Hf3ZrN2Te2 in P3m1 | MACE-MPA-0 (machine-learned potential) | B0 161 GPa
Y2AuPd3 in P4mm, +1.5% uniaxial strain along [100], other dimensions held | BEEF-vdW (remark: doubtful) | density of states within about 0.2 eV of the Fermi energy 0.422 states/eV per atom
Hf4TaC5 in I4/m | HISS | density of states within about 0.2 eV of the Fermi energy 0.121 states/eV per atom
Ba2GeF8 in C2/m | r2SCAN meta-GGA | formation enthalpy -3.55 eV/atom
MgGaAlS3Se in Cc | HSE06 hybrid DFT | formation enthalpy -1.09 eV/atom
InAlO3 in R3c, -0.5% biaxial strain in the (0001) plane | optB88-vdW | harmonic average of the effective mass of holes over crystal directions 2.479 m_e
CeNi in Cmcm | r2SCAN meta-GGA | first-shell Ce bond distance (max.) 3.108 Å
SrZnC2O6 in R-3 | MACE-MPA-0 (machine-learned potential) | B0 83 GPa
Lu3AlTe6 in R-3 | MACE-MPA-0 (machine-learned potential) | GH 19.67 GPa | Young's modulus E in the Hill approximation 49.45 GPa | stiffness matrix element C11 58.48 GPa | stiffness matrix element C12 16.46 GPa | stiffness matrix element C13 21.30 GPa | stiffness matrix element C33 73.17 GPa
TaHf2P3 in Immm, at 3 GPa | r2SCAN meta-GGA | density of states within about 0.2 eV of the Fermi energy 0.482 states/eV per atom
SnGeCSi5 in P222, -1.5% uniaxial strain along [001] | SCAN | theoretical bandgap 0.00 eV
Zr2Ta2C3 in C2/m | MACE-MPA-0 (machine-learned potential) | GH 128.4 GPa | Young's modulus E in the Hill approximation 323.2 GPa | VRH Poisson's ratio 0.259 | vL (polycrystal) 6.212 km/s | vt (polycrystal) 3.543 km/s | θD from elastic constants 492.8 K
Zr8C4O in P-4m2, +0.5% biaxial strain in the (001) plane | WC | density of states within about 0.4 eV of the Fermi energy 0.547 states/eV per atom
NiAlAsSe in R3m | BEEF-vdW | density of states within about 0.2 eV of the Fermi energy 0.831 states/eV per atom | average electron speed at the Fermi level 3.582 10⁵ m/s
RuZrNbN2 in R3m, -1% uniaxial strain along [0001] | r2SCAN meta-GGA | density of states within about 0.2 eV of the Fermi energy 0.560 states/eV per atom | elastic strain energy 1.480 meV/atom | σ_uniaxial (tensile > 0) -3.533 GPa
SrIr2In9 in P6/mmm | r2SCAN meta-GGA | volume per atom 24.5 Å³ per atom